Compound, Functional, Remark, Energy of the Ge–vacancy pair on the Au lattice sites above the Ge ground-state configuration there [eV], Energy of the Ge interstitial/interstitialcy relative to the lowest-energy Ge configuration there [eV]
grain boundary diffusion of Ge along the Σ5 (310)[001] symmetric tilt grain boundary in fcc Au, r2SCAN meta-GGA, this method missed its lab check, 0.11, 0.16